DFT results

reaction SiCl2N(CH3)2* → SiClN(CH3)2* + Cl* on Si-terminated ZrSi2(021) (axes c < a < b)
functional: harmonic transition-state theory on optB88-vdW//rev-vdW-DF2
remark: the same calculation in rev-vdW-DF2 missed its lab check on barriers; the barrier may be too low, as DFT didn't follow the whole path
log₁₀ of the forward rate constant kf (s⁻¹) at 200 °C: 7.7
log₁₀ of the forward rate constant kf (s⁻¹) at 300 °C: 8.4
log₁₀ of the forward rate constant kf (s⁻¹) at 400 °C: 8.8
log10(k_rev/s⁻¹) at 300 °C, per site at unit coverages: 5.2

β-silicon nitride in P63/m, K substituting for Si (K_Si)
functional: DD-RSH-CAM
remark: this charge state isn't settled
r_min(K–N), charge state q = +3: 2.43 Å
magnitude of the K displacement from its lattice site for defect charge +3: 2.32 Å
r_min(K–N), charge state q = +2: 2.26 Å
magnitude of the K displacement from its lattice site for defect charge +2: 1.43 Å